{"formula": "Cd2ZnSSe2", "sg": "Imm2, #44", "xc": "r2SCAN", "remark": "doubtful", "mean electronic relative permittivity": 6.216, "long-wavelength refractive index (mean over directions)": 2.493}
{"formula": "LiAgGa2Te4", "sg": "I-42m, #121", "xc": "r2SCAN+D3(BJ)", "remark": "doubtful", "mean electronic relative permittivity": 8.333, "long-wavelength refractive index (mean over directions)": 2.887}
{"formula": "GaPS3Se", "sg": "P1, #1", "xc": "PBEsol", "mean electronic relative permittivity": 6.423, "long-wavelength refractive index (mean over directions)": 2.534}
{"formula": "BeCa2O3", "sg": "Imm2", "xc": "r2SCAN", "mean electronic relative permittivity": 3.664, "long-wavelength refractive index (mean over directions)": 1.914}
{"formula": "ordered Mg0.5Cd0.25Zn0.25Se", "sg": "I-42m, #121", "xc": "PBEsol", "mean electronic relative permittivity": 5.984, "long-wavelength refractive index (mean over directions)": 2.446, "birefringence (extraordinary less ordinary index)": -0.041}
{"formula": "ordered GeAl0.5Ga1.5O4", "sg": "P1, #1", "xc": "PBEsol", "mean electronic relative permittivity": 3.751, "long-wavelength refractive index (mean over directions)": 1.937}
{"formula": "Mg2Zn4Se3Te3", "sg": "P3m1, #156", "xc": "PBEsol", "remark": "doubtful", "mean electronic relative permittivity": 7.350, "mean lattice thermal conductivity at 300 K [W/(m K)]": 5.423, "lattice thermal conductivity across the c axis at 300 K [W/(m K)]": 6.285, "lattice thermal conductivity along the c axis at 300 K [W/(m K)]": 3.698, "mean lattice thermal conductivity at 300 K with a single isotope of each element [W/(m K)]": 5.594, "long-wavelength refractive index (mean over directions)": 2.711}
{"formula": "Zn2SiO4 phase II", "case": "under 9 GPa", "xc": "PBEsol+D3(BJ)", "mean electronic relative permittivity": 3.435, "long-wavelength refractive index (mean over directions)": 1.853, "birefringence (extraordinary less ordinary index)": -0.021, "observed": "Zn2SiO4 (willemite, R-3) at ambient pressure: refractive index = 1.691 (at 589 nm), size of the birefringence = 0.03 (at 589 nm)"}
{"formula": "SrCaAlTaO6", "sg": "F-43m, #216", "xc": "BLYP", "mean electronic relative permittivity": 4.252, "long-wavelength refractive index (mean over directions)": 2.062, "birefringence (extraordinary less ordinary index)": 0.000}
{"formula": "AgAuZnCl4", "sg": "I-4, #82", "xc": "r2SCAN", "mean electronic relative permittivity": 3.440, "long-wavelength refractive index (mean over directions)": 1.855}
{"formula": "HfGeO4", "sg": "I41/amd, #141", "xc": "LDA", "mean electronic relative permittivity": 4.295, "long-wavelength refractive index (mean over directions)": 2.072, "birefringence (extraordinary less ordinary index)": 0.110}
{"formula": "Cs4AuCl3", "sg": "Pm-3m", "xc": "LDA", "mean electronic relative permittivity": 3.155, "long-wavelength refractive index (mean over directions)": 1.776, "birefringence (extraordinary less ordinary index)": 0.000}